DFT results

orthorhombic Sb2Se3 (space group Pnma, No. 62), two-dimensional (2D) nanosheet, 1L by r²SCAN+rVV10 => conduction band minimum below the vacuum level 4.36 eV [expt.: Sb2Se3 (Pnma): electron affinity = 4.15 eV]